Q: What does r2SCAN meta-GGA give for Hf₂ZnC (space group Cmcm, #63)?
A: The D_calc is 11.53 g/cm^3, the energy above the convex hull of competing phases is 16 meV atom⁻¹, the E_coh is 6.14 eV atom⁻¹ and the electronic DOS g(EF) is 0.36 per eV per atom.

Experimentally, ThP (Fm-3m) has a density of 8.81 g/cm³ (NaCl type, 298 K, P-deficient).
Task: estimate the DFT (PBEsol) result for ThP (space group Fm-3m).
Answer: D_calc 8.95 g/cm^3, energy above the convex hull of competing phases -269 meV atom⁻¹ and electronic DOS g(EF) 0.62 per eV per atom

Task: estimate the r2SCAN meta-GGA result for BaCuTe₂O₇ (space group Ama2, #40).
Answer: D_calc 6.09 g/cm^3, energy above the convex hull of competing phases -22 meV atom⁻¹ and E_coh 4.30 eV atom⁻¹

Task: estimate the r2SCAN meta-GGA result for SrSbF₅ (space group Pbcm, #57).
Answer: D_calc 4.67 g/cm^3, energy above the convex hull of competing phases -32 meV atom⁻¹ and E_coh 4.52 eV atom⁻¹